Computed values

With PBEsol, we obtain for SnZrBr6 (R-3) an effective mass of electrons of 0.51 m0.
With mBJ, we obtain for NaPbIrH6 (P3m1) an effective mass of electrons of 0.77 m0.